At the HSE06+D3(BJ) level, 3R-WS₂ (at a pressure of 1 GPa) shows a calculated lowest direct bandgap of 2.554 eV. Experiment gives WS2 (3R, R3m) at ambient pressure a smallest direct gap of 2.06 eV (77 K, A exciton transition energy, exciton binding not added). At the HSE level, Al₄Ag (#166) shows a calculated band gap Eg of 0.00 eV. According to GGA-PBEsol, AlGa₂BN₄ (#160) has a formation energy of -0.73 eV atom⁻¹. At the rVV10 level, BaS₂O₆ (#146) shows a calculated band gap Eg of 4.92 eV. According to r2SCAN+rVV10, ordered Na₀.₅Li₁.₅BeTeS (#8) has an average electron effective mass of 0.51 m_0. According to r²SCAN, Au₉Nb₂Ti (#164) (remark: without LO-TO splitting) has a highest-frequency Γ mode without LO–TO splitting of 165 cm^-1. At the HSE06+BSE level, monoclinic NbAlO₄ (#12) (+2% biaxial strain parallel to (001), zero out-of-plane strain) shows an electron–hole binding energy of the lowest direct excitonic state of 1.181 eV, an optical gap (lowest bright exciton) of 4.309 eV and a refractive index at 589 nm including excitonic effects of 2.093. At the HSE06+D3 level, AlCl₃ (#148) shows a unit-cell edge length a of 5.944 Å, a c-axis lattice parameter of 18.08 Å, a mass density of 2.401 g/cm³, an average nearest-neighbor distance ⟨dNN⟩ of 2.319 Å, a smallest first-neighbour distance of chlorine of 2.319 Å and a maximum first-shell bond length around chlorine of 2.319 Å. When AlCl3 (C2/m) is measured, the density is 2.4 g/cm³ (293 K, printed as specific gravity). At the PET-OMAD-S (machine-learned potential) level, PbFCl-type SrFBr shows a mean κ_lat (T = 300 K) of 2.380 W/mK, a phonon thermal conductivity perpendicular to the c-axis at 300 K of 2.809 W/mK, a κph ∥ c at 300 K of 1.522 W/mK and a mean phonon thermal conductivity κph at 300 K, excluding phonon-isotope scattering of 2.391 W/mK. According to r²SCAN, ordered Ta₀.₅Nb₀.₅C (#141) has a formation energy of -0.72 eV atom⁻¹. At the rVV10 level, Ta2WPtSe8 (P3m1) shows a formation energy of -0.44 eV atom⁻¹. According to PET-OMat-S+D3(BJ) (machine-learned potential), WMo₂Se₆ (#8) (at a pressure of 1 GPa) (remark: without LO-TO splitting) has a highest-frequency Γ mode without LO–TO splitting of 336 cm^-1. According to PET-MAD-S 1.6 (machine-learned potential), half-Heusler ZnLiAs (#216) has a mean κ_lat (T = 300 K) of 6.529 W/mK and a mean phonon thermal conductivity κph at 300 K, excluding phonon-isotope scattering of 6.721 W/mK. At the GGA-PBEsol level, Ga2AlInAs3Sb (Cm) (+1% biaxial strain in the (100) plane) shows a ΔE vs. the undeformed cell of 2.079 meV/atom and an average in-plane stress (σxx + σyy)/2 (tensile > 0) of 1.276 GPa. At the HSE level, ordered W₀.₅Mo₀.₅O₃ (#160) (uniaxially strained by -1% along [0001]) shows a calculated band gap Eg of 3.43 eV. According to LDA, GaPtCa₂O₆ (#148) (at a pressure of 16 GPa) has an atomic volume of 10.2 Å^3/atom.